Compound; Symmetry; System; Method; Remark; Surface energy [J/m2]
(11-20)-oriented AsCuSr surface; No. 194; slab thickness = 8.4 Å; WC; doubtful: it includes the strain energy of another functional's geometry; 1.1
(010)-oriented BaInZn surface; No. 12; slab thickness = 7.5 Å; DFT-r2SCAN; doubtful: it includes the strain energy of another functional's geometry; 0.6
(100)-oriented GeSbV surface; No. 129; slab thickness = 9.0 Å; PET-OMat-S (machine-learned potential); -; 1.2
MgZr2Rh; P4mm; (110) surface, 4.6 Å film; DFT-HSE06; doubtful: it includes the strain energy of another functional's geometry; 1.5
(100)-oriented Rh2Sn2Sr surface; No. 129; slab thickness = 9.0 Å; PET-OMAD-S (machine-learned potential); -; 1.0
KHgS; C2/m; (001) surface, 14.2 Å film; DFT-PBEsol; -; 0.2
(100)-oriented As2O2Sr2Zn3 surface; No. 139; slab thickness = 4.1 Å; PET-OMat-S (machine-learned potential); -; 0.7
(10-10)-oriented CuInLu surface; No. 189; slab thickness = 6.3 Å; DFT-r2SCAN; -; 1.6